Calculated properties

crystal  space group  case  method  intrinsic resistivity at 300 K [μΩ-cm]  experimental value
fcc Ir  -  +3% biaxial strain in the (001) plane  PBEsol  5.7  unstrained Ir (A1 (fcc), Fm-3m): resistivity 4.93 μΩ cm (273 K)
Al  Fm-3m  +1% uniaxial strain along [110]  PBEsol  2.4  unstrained Al (Fm-3m): resistivity 2.655 μΩ cm (293 K, 99.96% pure)